diffusion of the N vacancy along the (11-21) twin boundary in WC-type TaN was studied in PBEsol (remark: not checked against measurements), where its segregation energy of the defect from the TaN lattice interior (negative = trapped at the boundary) equals -1.53 eV.